Calculated properties

Calculations on crystalline SiGe (F-43m) containing 6.25 Sb_Si impurities per hundred Si sites (1.5×10²¹ cm⁻³) (chemically ordered alloy, periodic neutral impurities, r2SCAN lattice of the undoped host, spin-orbit coupling neglected) with LAK on r2SCAN geometries (remark: the same calculation in HSE06 missed its lab check) yield a calculated band gap change of the undoped host at the same electron concentration in a jellium background of -0.008 eV.
Calculations on Sn-doped InGaZnO4 (R3m, 11.1% of Ga sites substituted, 1.4×10²¹ cm⁻³) (gallium and zinc occupying different crystal layers, neutral dopant superlattice, r2SCAN cell parameters of the undoped host, SOC excluded) with LAK on r2SCAN geometries (remark: the same calculation in HSE06 missed its lab check) yield a calculated band gap change of the undoped host at the same electron concentration in a jellium background of 0.017 eV, an absorption-edge blueshift for the pristine host with as many added electrons and a uniform compensating background of 1.343 eV, an optical effective mass of the undoped host with the same number of electrons added in a jellium background of 0.465 m_0 and an unscreened plasma energy Ep of the undoped host with an equal conduction-electron density on a uniform positive background of 2.01 eV.
With TASK on r2SCAN geometries, we obtain for InGaZnO4:Lu (R3m) at a doping concentration of 7.7×10²⁰ cm⁻³ (6.25% of Zn replaced) (gallium and zinc occupying different crystal layers, neutral dopant superlattice, r2SCAN cell parameters of the undoped host, SOC excluded) (remark: the same calculation in HSE06 missed its lab check) a calculated band gap change of the undoped host at the same electron concentration in a jellium background of -0.023 eV, an absorption-edge blueshift for the pristine host with as many added electrons and a uniform compensating background of 0.906 eV, an optical effective mass of the undoped host with the same number of electrons added in a jellium background of 0.399 m_0 and an unscreened plasma energy Ep of the undoped host with an equal conduction-electron density on a uniform positive background of 1.63 eV.
Calculations on 2H-MoS2 (P63/mmc) with Nb on 4.17% of the Mo sites (7.7×10²⁰ cm⁻³) (bulk layered crystal, periodic array of neutral dopants, at the undoped r2SCAN+rVV10 lattice, no spin-orbit coupling) with HSE06 on r2SCAN+rVV10 geometries (remark: this method missed its lab check) yield a calculated ΔEg (undoped host, same hole density, jellium background) of -0.056 eV, an optical mass of the pristine host at the same hole density with compensating jellium of 0.774 m_0 and an unscreened plasma energy of the pristine host with as many holes and a uniform compensating background charge of 1.17 eV.
With LAK on r2SCAN geometries, we obtain for Sb-doped InGaZnO4 (R3m, 11.1% of Zn sites substituted, 1.4×10²¹ cm⁻³) (gallium and zinc occupying different crystal layers, neutral dopant superlattice, r2SCAN cell parameters of the undoped host, SOC excluded) (remark: the same calculation in HSE06 missed its lab check) a calculated band gap change of the undoped host at the same electron concentration in a jellium background of 0.017 eV, an absorption-edge blueshift for the pristine host with as many added electrons and a uniform compensating background of 1.343 eV, an optical effective mass of the undoped host with the same number of electrons added in a jellium background of 0.465 m_0 and an unscreened plasma energy Ep of the undoped host with an equal conduction-electron density on a uniform positive background of 2.01 eV.
With TASK on r2SCAN geometries, we obtain for crystalline silicon (Fd-3m) with 7.7×10²⁰ cm⁻³ of bismuth impurities occupying 1.56% of the lattice sites (periodically doped with neutral impurities, r2SCAN cell parameters from before doping, excluding SOC) (remark: the same calculation in HSE06 missed its lab check) a calculated band gap change of the undoped host at the same electron concentration in a jellium background of -0.018 eV, an optical effective mass of the undoped host with the same number of electrons added in a jellium background of 0.348 m_0 and an unscreened plasma energy Ep of the undoped host with an equal conduction-electron density on a uniform positive background of 1.75 eV.
Calculations on InGaZnO4:Zr (R3m) at a doping concentration of 4.9×10²⁰ cm⁻³ (4% of Ga replaced) (gallium and zinc occupying different crystal layers, neutral dopant superlattice, r2SCAN cell parameters of the undoped host, SOC excluded) with TASK on r2SCAN geometries (remark: the same calculation in HSE06 missed its lab check) yield a calculated band gap change of the undoped host at the same electron concentration in a jellium background of -0.011 eV, an absorption-edge blueshift for the pristine host with as many added electrons and a uniform compensating background of 0.714 eV, an optical effective mass of the undoped host with the same number of electrons added in a jellium background of 0.367 m_0 and an unscreened plasma energy Ep of the undoped host with an equal conduction-electron density on a uniform positive background of 1.36 eV.
Calculations on WSe2 (2H polytype, P63/mmc) containing 6.7×10²⁰ As atoms per cm³ on 2.08% of its Se lattice sites (neutral dopants periodically arranged in the layered bulk, cell fixed to the undoped r2SCAN+rVV10 one, spin-orbit interaction omitted) with r2SCAN on r2SCAN+rVV10 geometries (remark: the same calculation in HSE06 missed its lab check) yield a calculated ΔEg (undoped host, same hole density, jellium background) of 0.008 eV.
Calculations on Si (Fd-3m) with In on 3.12% of the Si sites (1.5×10²¹ cm⁻³) (periodic array of neutral dopants, at the undoped r2SCAN lattice, no spin-orbit coupling) with HSE06 on r2SCAN geometries (remark: this method missed its lab check) yield a calculated ΔEg (undoped host, same hole density, jellium background) of 0.004 eV, an optical mass of the pristine host at the same hole density with compensating jellium of 0.393 m_0 and an unscreened plasma energy of the pristine host with as many holes and a uniform compensating background charge of 2.33 eV.
With LAK on r2SCAN geometries, we obtain for Cl-substituted SnO2 (P42/mnm, O-site dopant fraction x = 3.12%, N_Cl = 1.7×10²¹ cm⁻³) (neutral dopants in a periodic supercell, undoped r2SCAN lattice parameters, C2v site symmetry, without SOC) (remark: the same calculation in HSE06 missed its lab check; another form is close in energy, and other methods may prefer it) a calculated band gap change of the undoped host at the same electron concentration in a jellium background of -0.004 eV, an absorption-edge blueshift for the pristine host with as many added electrons and a uniform compensating background of 1.777 eV, an optical effective mass of the undoped host with the same number of electrons added in a jellium background of 0.453 m_0 and an unscreened plasma energy Ep of the undoped host with an equal conduction-electron density on a uniform positive background of 2.29 eV.
With TASK on r2SCAN geometries, we obtain for GaAs (space group F-43m) doped with 8.1×10²⁰ cm⁻³ Te occupying 3.7% of the As sublattice (periodically doped with neutral impurities, r2SCAN cell parameters from before doping, excluding SOC) (remark: the same calculation in HSE06 missed its lab check) a calculated band gap change of the undoped host at the same electron concentration in a jellium background of -0.015 eV.
With LAK on r2SCAN geometries, we obtain for P-doped 4H-SiC (P6₃mc, 1.0×10²¹ cm⁻³, 2.08% of Si sites substituted) (neutral dopant in a periodic supercell, quasi-cubic site with 4 C neighbors, undoped r2SCAN lattice parameters, 3m site symmetry, without SOC) (remark: the same calculation in HSE06 missed its lab check; another form is close in energy, and other methods may prefer it) a calculated band gap change of the undoped host at the same electron concentration in a jellium background of -0.025 eV, an optical effective mass of the undoped host with the same number of electrons added in a jellium background of 0.441 m_0 and an unscreened plasma energy Ep of the undoped host with an equal conduction-electron density on a uniform positive background of 1.77 eV.
With LAK on r2SCAN+rVV10 geometries, we obtain for 2H-MoSe2 (P63/mmc) with Ta on 12.5% of the Mo sites (2.0×10²¹ cm⁻³) (bulk layered crystal, periodic array of neutral dopants, at the undoped r2SCAN+rVV10 lattice, no spin-orbit coupling) (remark: the same calculation in HSE06 missed its lab check) a calculated ΔEg (undoped host, same hole density, jellium background) of 0.002 eV.
Calculations on Sb-doped 4H-SiC (P6₃mc, 3.0×10²¹ cm⁻³, 6.25% of Si sites substituted) (neutral dopant in a periodic supercell, quasi-cubic site with 4 C neighbors, undoped r2SCAN lattice parameters, 3m site symmetry, without SOC) with r2SCAN (remark: the same calculation in HSE06 missed its lab check; another form is close in energy, and other methods may prefer it) yield a calculated band gap change of the undoped host at the same electron concentration in a jellium background of -0.027 eV, an optical effective mass of the undoped host with the same number of electrons added in a jellium background of 0.508 m_0 and an unscreened plasma energy Ep of the undoped host with an equal conduction-electron density on a uniform positive background of 2.87 eV.
Calculations on 3C-SiC (F-43m) with As on 1.56% of the C sites (7.6×10²⁰ cm⁻³) (periodic array of neutral dopants, at the undoped r2SCAN lattice, no spin-orbit coupling) with HSE06 on r2SCAN geometries (remark: this method missed its lab check) yield a calculated band gap change of the undoped host at the same electron concentration in a jellium background of -0.034 eV, an optical effective mass of the undoped host with the same number of electrons added in a jellium background of 0.332 m_0 and an unscreened plasma energy Ep of the undoped host with an equal conduction-electron density on a uniform positive background of 1.77 eV.
Calculations on crystalline GaAs (F-43m) containing 6.25 Ge_Ga impurities per hundred Ga sites (1.4×10²¹ cm⁻³) (periodically doped with neutral impurities, r2SCAN cell parameters from before doping, excluding SOC) with TASK on r2SCAN geometries (remark: the same calculation in HSE06 missed its lab check) yield a calculated band gap change of the undoped host at the same electron concentration in a jellium background of -0.020 eV.
Calculations on MoS2 (2H polytype, P63/mmc) containing 7.7×10²⁰ V atoms per cm³ on 4.17% of its Mo lattice sites (neutral dopants periodically arranged in the layered bulk, cell fixed to the undoped r2SCAN+rVV10 one, spin-orbit interaction omitted) with TASK on r2SCAN+rVV10 geometries (remark: the same calculation in HSE06 missed its lab check; the band edge that is followed isn't the host's outermost in this method) yield a calculated ΔEg (undoped host, same hole density, jellium background) of 0.007 eV.
Calculations on InP (F-43m) with Si on 3.12% of the In sites (6.1×10²⁰ cm⁻³) (periodic array of neutral dopants, at the undoped r2SCAN+rVV10 lattice, no spin-orbit coupling) with r2SCAN (remark: the same calculation in HSE06 missed its lab check) yield a calculated band gap change of the undoped host at the same electron concentration in a jellium background of -0.010 eV.
With r2SCAN, we obtain for the P6₃mc phase of ZnO with 1.39% of its zinc atoms replaced by antimony (5.9×10²⁰ cm⁻³) (neutral dopants in a periodic supercell, lattice constants fixed at the undoped r2SCAN values, 3m site symmetry, without SOC) (remark: the same calculation in HSE06 missed its lab check; another form is close in energy, and other methods may prefer it) a calculated band gap change of the undoped host at the same electron concentration in a jellium background of -0.012 eV, an absorption-edge blueshift for the pristine host with as many added electrons and a uniform compensating background of 0.947 eV, an optical effective mass of the undoped host with the same number of electrons added in a jellium background of 0.395 m_0 and an unscreened plasma energy Ep of the undoped host with an equal conduction-electron density on a uniform positive background of 1.43 eV.
Calculations on GaAs (space group F-43m) doped with 3.4×10²⁰ cm⁻³ Ge occupying 1.56% of the As sublattice (periodically doped with neutral impurities, r2SCAN cell parameters from before doping, excluding SOC) with LAK on r2SCAN geometries (remark: the same calculation in HSE06 missed its lab check) yield a calculated ΔEg (undoped host, same hole density, jellium background) of 0.000 eV, a blue shift of the absorption edge of the undoped host at the same hole concentration in jellium of 0.281 eV, an optical mass of the pristine host at the same hole density with compensating jellium of 0.411 m_0 and an unscreened plasma energy of the pristine host with as many holes and a uniform compensating background charge of 1.07 eV.
Calculations on crystalline InAs (F-43m) containing 6.25 Cd_In impurities per hundred In sites (1.1×10²¹ cm⁻³) (periodic dopant array, charge state q = 0, cell fixed to the undoped r2SCAN+rVV10 lattice, no SOC) with TASK on r2SCAN geometries (remark: the same calculation in HSE06 missed its lab check) yield a calculated ΔEg (undoped host, same hole density, jellium background) of 0.024 eV, a blue shift of the absorption edge of the undoped host at the same hole concentration in jellium of 0.595 eV, an optical mass of the pristine host at the same hole density with compensating jellium of 0.490 m_0 and an unscreened plasma energy of the pristine host with as many holes and a uniform compensating background charge of 1.77 eV.
With HSE06 on r2SCAN geometries, we obtain for Ga-substituted ZnO (P63mc, Zn-site dopant fraction 6.25%, dopant concentration 2.6×10²¹ cm⁻³) (periodically doped with neutral impurities, r2SCAN cell parameters from before doping, excluding SOC) (remark: this method missed its lab check) a calculated band gap change of the undoped host at the same electron concentration in a jellium background of -0.273 eV, an absorption-edge blueshift for the pristine host with as many added electrons and a uniform compensating background of 1.819 eV, an optical effective mass of the undoped host with the same number of electrons added in a jellium background of 0.531 m_0 and an unscreened plasma energy Ep of the undoped host with an equal conduction-electron density on a uniform positive background of 2.62 eV.
Calculations on MoSe2 (2H polytype, P63/mmc) containing 6.7×10²⁰ Nb atoms per cm³ on 4.17% of its Mo lattice sites (neutral dopants periodically arranged in the layered bulk, cell fixed to the undoped r2SCAN+rVV10 one, spin-orbit interaction omitted) with r2SCAN on r2SCAN+rVV10 geometries (remark: the same calculation in HSE06 missed its lab check) yield a calculated ΔEg (undoped host, same hole density, jellium background) of 0.009 eV.
Calculations on Hf-doped InGaZnO4 (R3m, 11.1% of Zn sites substituted, 1.4×10²¹ cm⁻³) (gallium and zinc occupying different crystal layers, neutral dopant superlattice, r2SCAN cell parameters of the undoped host, SOC excluded) with HSE06 on r2SCAN geometries (remark: this method missed its lab check) yield a calculated band gap change of the undoped host at the same electron concentration in a jellium background of -0.200 eV, an absorption-edge blueshift for the pristine host with as many added electrons and a uniform compensating background of 1.808 eV, an optical effective mass of the undoped host with the same number of electrons added in a jellium background of 0.593 m_0 and an unscreened plasma energy Ep of the undoped host with an equal conduction-electron density on a uniform positive background of 2.52 eV.
With LAK on r2SCAN geometries, we obtain for the β polymorph of Ga2O3 (C2/m) with 9.5×10²⁰ germanium atoms per cm³ in place of 2.5% of its gallium atoms (periodically repeated neutral dopants, site with 4 O neighbors and point symmetry m, r2SCAN lattice constants of the pristine host, no SOC) (remark: the same calculation in HSE06 missed its lab check; another form is close in energy, and other methods may prefer it) a calculated band gap change of the undoped host at the same electron concentration in a jellium background of -0.005 eV, an absorption-edge blueshift for the pristine host with as many added electrons and a uniform compensating background of 1.024 eV, an optical effective mass of the undoped host with the same number of electrons added in a jellium background of 0.427 m_0 and an unscreened plasma energy Ep of the undoped host with an equal conduction-electron density on a uniform positive background of 1.75 eV.
Calculations on Ge-doped InGaZnO4 (R3m, 25% of In sites substituted, 3.1×10²¹ cm⁻³) (gallium and zinc occupying different crystal layers, neutral dopant superlattice, r2SCAN cell parameters of the undoped host, SOC excluded) with LAK on r2SCAN geometries (remark: the same calculation in HSE06 missed its lab check) yield a calculated band gap change of the undoped host at the same electron concentration in a jellium background of 0.034 eV, an absorption-edge blueshift for the pristine host with as many added electrons and a uniform compensating background of 2.003 eV, an optical effective mass of the undoped host with the same number of electrons added in a jellium background of 0.644 m_0 and an unscreened plasma energy Ep of the undoped host with an equal conduction-electron density on a uniform positive background of 2.56 eV.
Calculations on InGaZnO4:Sb (R3m) at a doping concentration of 7.7×10²⁰ cm⁻³ (6.25% of Zn replaced) (Ga and Zn ordered into separate layers, periodic C1h impurity centers in the neutral charge state, lattice vectors from r2SCAN before doping, SOC off) with TASK on r2SCAN geometries (remark: the same calculation in HSE06 missed its lab check) yield a calculated band gap change of the undoped host at the same electron concentration in a jellium background of -0.023 eV, an absorption-edge blueshift for the pristine host with as many added electrons and a uniform compensating background of 0.906 eV, an optical effective mass of the undoped host with the same number of electrons added in a jellium background of 0.399 m_0 and an unscreened plasma energy Ep of the undoped host with an equal conduction-electron density on a uniform positive background of 1.63 eV.
With TASK on r2SCAN geometries, we obtain for β-Ga2O3 (C2/m) with Ge on 8.33% of the Ga sites (3.2×10²¹ cm⁻³) (periodic array of neutral dopants, site beside 4 O, at the undoped r2SCAN lattice, site symmetry m, no spin-orbit coupling) (remark: the same calculation in HSE06 missed its lab check; another form is close in energy, and other methods may prefer it) a calculated band gap change of the undoped host at the same electron concentration in a jellium background of -0.112 eV, an absorption-edge blueshift for the pristine host with as many added electrons and a uniform compensating background of 1.733 eV, an optical effective mass of the undoped host with the same number of electrons added in a jellium background of 0.593 m_0 and an unscreened plasma energy Ep of the undoped host with an equal conduction-electron density on a uniform positive background of 2.72 eV.
Calculations on Si3Ge (P-4m2) with As on 4.17% of the Si sites (1.5×10²¹ cm⁻³) (ordered alloy, periodic array of neutral dopants, site beside 2 Si and 2 Ge, at the undoped r2SCAN lattice, site symmetry mm2, no spin-orbit coupling) with HSE06 on r2SCAN geometries (remark: this method missed its lab check; another form is close in energy, and other methods may prefer it) yield a calculated band gap change of the undoped host at the same electron concentration in a jellium background of -0.058 eV.
Calculations on InAs (space group F-43m) doped with 2.8×10²⁰ cm⁻³ Ge occupying 1.56% of the As sublattice (periodic dopant array, charge state q = 0, cell fixed to the undoped r2SCAN+rVV10 lattice, no SOC) with r2SCAN (remark: the same calculation in HSE06 missed its lab check) yield a calculated ΔEg (undoped host, same hole density, jellium background) of 0.005 eV, a blue shift of the absorption edge of the undoped host at the same hole concentration in jellium of 0.252 eV, an optical mass of the pristine host at the same hole density with compensating jellium of 0.470 m_0 and an unscreened plasma energy of the pristine host with as many holes and a uniform compensating background charge of 0.903 eV.
With HSE06 on r2SCAN geometries, we obtain for crystalline InP (F-43m) containing 6.25 Ge_P impurities per hundred P sites (1.2×10²¹ cm⁻³) (periodic dopant array, charge state q = 0, cell fixed to the undoped r2SCAN+rVV10 lattice, no SOC) (remark: this method missed its lab check) a calculated ΔEg (undoped host, same hole density, jellium background) of -0.009 eV, a blue shift of the absorption edge of the undoped host at the same hole concentration in jellium of 0.531 eV, an optical mass of the pristine host at the same hole density with compensating jellium of 0.523 m_0 and an unscreened plasma energy of the pristine host with as many holes and a uniform compensating background charge of 1.80 eV.
Calculations on the P6₃mc phase of ZnO with 1.39% of its zinc atoms replaced by gallium (5.9×10²⁰ cm⁻³) (periodically doped with neutral impurities, r2SCAN cell parameters from before doping, excluding SOC) with r2SCAN (remark: the same calculation in HSE06 missed its lab check) yield a calculated band gap change of the undoped host at the same electron concentration in a jellium background of -0.012 eV, an absorption-edge blueshift for the pristine host with as many added electrons and a uniform compensating background of 0.947 eV, an optical effective mass of the undoped host with the same number of electrons added in a jellium background of 0.395 m_0 and an unscreened plasma energy Ep of the undoped host with an equal conduction-electron density on a uniform positive background of 1.43 eV.